Relaxed structures from a DFT study of Ni(Me-amd) adsorbed on Al-terminated NiAl(100)

They can include metastable forms and reference structures, such as a clean host or a free molecule. Learned potentials proposed many of the starting structures, and made any amorphous part.

A slab (Al48C4H9N2Ni37), relaxed in rev-vdW-DF2 with the first 48 atoms held:
100
Lattice="10.3862 0 0 -3.9947 9.5872 0 0 0 27.5" pbc="T T F"
Al 1.997 0.4 6
Al 5.992 1.198 6
Al -0.399 1.997 6
Al 3.595 2.796 6
Al 7.59 3.595 6
Al 1.198 4.394 6
Al 5.193 5.193 6
Al -1.198 5.992 6
Al 2.796 6.791 6
Al 6.791 7.59 6
Al 0.399 8.389 6
Al 4.394 9.188 6
Ni 0 0 7.44
Ni 3.995 0.799 7.44
Ni 7.989 1.598 7.44
Ni 1.598 2.397 7.44
Ni 5.593 3.196 7.44
Ni -0.799 3.995 7.44
Ni 3.196 4.794 7.44
Ni 7.19 5.593 7.44
Ni 0.799 6.392 7.44
Ni 4.794 7.19 7.44
Ni -1.598 7.989 7.44
Ni 2.397 8.788 7.44
Al 1.997 0.4 8.881
Al 5.992 1.198 8.881
Al -0.399 1.997 8.881
Al 3.595 2.796 8.881
Al 7.59 3.595 8.881
Al 1.198 4.394 8.881
Al 5.193 5.193 8.881
Al -1.198 5.992 8.881
Al 2.796 6.791 8.881
Al 6.791 7.59 8.881
Al 0.399 8.389 8.881
Al 4.394 9.188 8.881
Ni 0 0 10.321
Ni 3.995 0.799 10.321
Ni 7.989 1.598 10.321
Ni 1.598 2.397 10.321
Ni 5.593 3.196 10.321
Ni -0.799 3.995 10.321
Ni 3.196 4.794 10.321
Ni 7.19 5.593 10.321
Ni 0.799 6.392 10.321
Ni 4.794 7.19 10.321
Ni -1.598 7.989 10.321
Ni 2.397 8.788 10.321
Al 2 0.379 11.748
Al 3.616 2.803 11.742
Al 5.192 5.16 11.736
Al 6.009 1.185 11.789
Al -0.41 2.002 11.758
Al 7.602 3.594 11.792
Al 1.199 4.425 11.768
Al -1.181 6.009 11.816
Al 2.743 6.787 11.781
Al 6.807 7.606 11.751
Al 0.393 8.363 11.804
Al 4.38 9.21 11.765
Ni 4.781 7.161 13.042
Ni 1.631 2.4 13.119
Ni 10.38 0.003 13.204
Ni 3.974 0.798 13.177
Ni -0.76 4.004 13.201
Ni 3.197 4.806 13.243
Ni 7.147 5.635 13.176
Ni 8.015 1.632 13.345
Ni 5.625 3.167 13.255
Ni -1.643 7.982 13.325
Ni 2.415 8.755 13.312
Ni 0.77 6.387 13.456
Al 1.973 0.434 14.584
Al 5.966 1.194 14.64
Al -0.321 2.025 14.59
Al 3.575 2.766 14.561
Al 1.236 4.335 14.632
Al 5.159 5.133 14.58
Al 0.379 8.448 14.646
Al 4.413 9.193 14.616
Al 7.638 3.631 14.687
Al 2.912 6.793 14.699
Al 6.627 7.629 14.675
Al -1.251 5.966 14.769
Ni 7.078 5.622 15.899
N 5.173 8.149 16.077
N 5.113 5.727 16.437
C 4.26 6.976 16.377
H -3.845 9.492 16.97
C 5.788 8.753 17.283
H 5.386 3.858 17.358
H 3.698 4.417 17.388
C 4.752 4.75 17.476
H 2.898 8.176 17.536
C 3.444 7.225 17.642
H 2.691 6.438 17.786
H 6.297 7.982 17.886
H 5.047 9.273 17.911
H 4.909 5.147 18.491
H 4.052 7.284 18.562

A slab (Al48C4H9N2Ni37), relaxed in rev-vdW-DF2 with the first 48 atoms held:
100
Lattice="10.3862 0 0 -3.9947 9.5872 0 0 0 27.5" pbc="T T F"
Al 1.997 0.4 6
Al 5.992 1.198 6
Al -0.399 1.997 6
Al 3.595 2.796 6
Al 7.59 3.595 6
Al 1.198 4.394 6
Al 5.193 5.193 6
Al -1.198 5.992 6
Al 2.796 6.791 6
Al 6.791 7.59 6
Al 0.399 8.389 6
Al 4.394 9.188 6
Ni 0 0 7.44
Ni 3.995 0.799 7.44
Ni 7.989 1.598 7.44
Ni 1.598 2.397 7.44
Ni 5.593 3.196 7.44
Ni -0.799 3.995 7.44
Ni 3.196 4.794 7.44
Ni 7.19 5.593 7.44
Ni 0.799 6.392 7.44
Ni 4.794 7.19 7.44
Ni -1.598 7.989 7.44
Ni 2.397 8.788 7.44
Al 1.997 0.4 8.881
Al 5.992 1.198 8.881
Al -0.399 1.997 8.881
Al 3.595 2.796 8.881
Al 7.59 3.595 8.881
Al 1.198 4.394 8.881
Al 5.193 5.193 8.881
Al -1.198 5.992 8.881
Al 2.796 6.791 8.881
Al 6.791 7.59 8.881
Al 0.399 8.389 8.881
Al 4.394 9.188 8.881
Ni 0 0 10.321
Ni 3.995 0.799 10.321
Ni 7.989 1.598 10.321
Ni 1.598 2.397 10.321
Ni 5.593 3.196 10.321
Ni -0.799 3.995 10.321
Ni 3.196 4.794 10.321
Ni 7.19 5.593 10.321
Ni 0.799 6.392 10.321
Ni 4.794 7.19 10.321
Ni -1.598 7.989 10.321
Ni 2.397 8.788 10.321
Al 5.993 1.204 11.728
Al 1.979 0.417 11.778
Al -0.388 1.997 11.782
Al 3.576 2.824 11.779
Al 7.609 3.587 11.768
Al 1.217 4.398 11.795
Al 5.173 5.188 11.795
Al -1.186 6.001 11.764
Al 2.786 6.768 11.78
Al 6.793 7.585 11.777
Al 0.394 8.372 11.753
Al 4.405 9.185 11.751
Ni 4.009 0.797 13.138
Ni 2.4 8.817 13.15
Ni 7.96 1.576 13.209
Ni 5.619 3.182 13.17
Ni 7.219 5.572 13.156
Ni 4.771 7.18 13.202
Ni 6.376 9.541 13.248
Ni 1.591 2.462 13.345
Ni -0.786 4.031 13.261
Ni 0.787 6.373 13.288
Ni -1.6 8.005 13.269
Ni 3.196 4.809 13.443
Al 2.005 0.414 14.599
Al 5.976 1.191 14.598
Al -0.448 1.961 14.577
Al 3.671 2.737 14.59
Al 2.789 6.879 14.63
Al 0.435 8.444 14.571
Al 4.37 9.175 14.613
Al 7.589 3.534 14.681
Al 1.139 4.423 14.738
Al 5.233 5.169 14.722
Al -1.179 6.06 14.666
Al 6.743 7.552 14.663
Ni 7.234 5.514 15.89
N -1.033 5.992 16.637
N 0.696 4.386 16.656
H -1.671 7.988 16.838
H 2.337 3.092 16.876
C -0.256 5.075 17.285
C 1.492 3.461 17.475
C -1.452 7.132 17.49
H 0.91 2.578 17.79
H -2.365 6.917 18.072
H -0.645 7.43 18.179
H 1.907 3.96 18.364
C -0.482 4.851 18.758
H -0.474 3.776 18.983
H -1.446 5.258 19.076
H 0.311 5.317 19.366

A slab (Al48C4H9N2Ni37), relaxed in rev-vdW-DF2 with the first 48 atoms held:
100
Lattice="10.3862 0 0 -3.9947 9.5872 0 0 0 27.5" pbc="T T F"
Al 1.997 0.4 6
Al 5.992 1.198 6
Al -0.399 1.997 6
Al 3.595 2.796 6
Al 7.59 3.595 6
Al 1.198 4.394 6
Al 5.193 5.193 6
Al -1.198 5.992 6
Al 2.796 6.791 6
Al 6.791 7.59 6
Al 0.399 8.389 6
Al 4.394 9.188 6
Ni 0 0 7.44
Ni 3.995 0.799 7.44
Ni 7.989 1.598 7.44
Ni 1.598 2.397 7.44
Ni 5.593 3.196 7.44
Ni -0.799 3.995 7.44
Ni 3.196 4.794 7.44
Ni 7.19 5.593 7.44
Ni 0.799 6.392 7.44
Ni 4.794 7.19 7.44
Ni -1.598 7.989 7.44
Ni 2.397 8.788 7.44
Al 1.997 0.4 8.881
Al 5.992 1.198 8.881
Al -0.399 1.997 8.881
Al 3.595 2.796 8.881
Al 7.59 3.595 8.881
Al 1.198 4.394 8.881
Al 5.193 5.193 8.881
Al -1.198 5.992 8.881
Al 2.796 6.791 8.881
Al 6.791 7.59 8.881
Al 0.399 8.389 8.881
Al 4.394 9.188 8.881
Ni 0 0 10.321
Ni 3.995 0.799 10.321
Ni 7.989 1.598 10.321
Ni 1.598 2.397 10.321
Ni 5.593 3.196 10.321
Ni -0.799 3.995 10.321
Ni 3.196 4.794 10.321
Ni 7.19 5.593 10.321
Ni 0.799 6.392 10.321
Ni 4.794 7.19 10.321
Ni -1.598 7.989 10.321
Ni 2.397 8.788 10.321
Al 7.569 3.571 11.749
Al -1.184 6.021 11.749
Al 1.999 0.406 11.79
Al 6.001 1.192 11.768
Al -0.43 1.981 11.764
Al 3.59 2.792 11.79
Al 1.202 4.429 11.764
Al 5.177 5.163 11.759
Al 2.803 6.783 11.786
Al 6.813 7.617 11.759
Al 0.409 8.383 11.768
Al 4.404 9.185 11.787
Ni -0.825 4.012 13.13
Ni 7.182 5.598 13.128
Ni 4.026 0.778 13.21
Ni 1.531 2.441 13.168
Ni 4.862 7.144 13.183
Ni 0.028 0.025 13.298
Ni 7.954 1.568 13.325
Ni 5.573 3.141 13.288
Ni 3.184 4.758 13.298
Ni 0.813 6.435 13.325
Ni -1.555 8.028 13.288
Ni 2.399 8.786 13.27
Al 7.599 3.646 14.545
Al -1.242 5.964 14.545
Al -0.432 2.056 14.623
Al 1.132 4.402 14.623
Al 5.231 5.169 14.611
Al 2.878 6.789 14.619
Al 6.827 7.564 14.611
Al 4.428 9.113 14.618
Al 1.956 0.474 14.697
Al 5.994 1.166 14.68
Al 3.511 2.806 14.697
Al 0.43 8.399 14.68
Ni 3.843 0.9 15.984
N 5.872 0.963 16.659
N 0.568 8.589 16.66
H 6.529 2.942 16.869
H -1.008 7.224 16.867
C 1.295 9.522 17.339
C 6.479 2.026 17.477
C -0.184 7.624 17.477
H 7.509 1.76 17.77
H 0.455 6.775 17.775
H 5.877 2.258 18.367
H -0.633 8.093 18.365
C 1.53 9.366 18.819
H 6.505 0.184 19.093
H 1.506 8.307 19.099
H 4.761 0.305 19.413
